Crystal	Symmetry	Case	Theory	Result
tetragonal neodymium platinum boride NdPt$_3$B	P4mm, #99	-	r2SCAN	ρ(300 K) 8.4 μΩ-cm
Bi8Te	Pnma	wavelength: 633, thickness: 10	r2SCAN+rVV10	b* 2; chroma in the L*a*b* color space 2; solar absorptivity of a planar surface 24 %; T$_{vis}$ (daylight, 10 nm thick film) 13 %; spectral bandwidth of optical hyperbolicity 0.00 eV; 633 nm reflectivity contrast between light polarizations 12 points
monoclinic palladium vanadium selenide PdV$_2$Se$_6$	C2/m, #12	(40$\bar{3}$) slab	r2SCAN+rVV10	electron work function 5.38 eV
trigonal AgScTeSe	P3m1, #156	-	HSE06	calculated min. direct gap 1.84 eV